According to PBEsol, Sr3Cr2O6 (I4/mmm) has a magnetic moment of 0.52 μB/atom.
At the LAK level, SrGeNb2O8 (C2/m) shows a theoretical smallest direct gap of 4.845 eV.
According to HLE17, NaMnSb (P4/nmm) has a magnetic moment of 0.00 μB/atom.
According to PET-OMAD-S (machine-learned potential), ScIn2AlN4 (I-4) has a shear modulus (Hill average) of 54.95 GPa, a Young's modulus (Hill average) of 146.7 GPa, an elastic constant C11 of 192.9 GPa, an elastic constant C12 of 124.7 GPa, an elastic constant C13 of 125.9 GPa and an elastic constant C33 of 194.3 GPa.